DFT results

rooseveltite (bismuth arsenate) by DFT (r2SCAN) -> elastic tensor component C<sub>44</sub> 46.8 GPa, elastic tensor component C<sub>55</sub> 35.7 GPa, elastic tensor component C<sub>66</sub> 39.5 GPa, elastic tensor component C<sub>15</sub> -1.5 GPa, elastic tensor component C<sub>25</sub> -12.7 GPa, elastic tensor component C<sub>35</sub> -11.1 GPa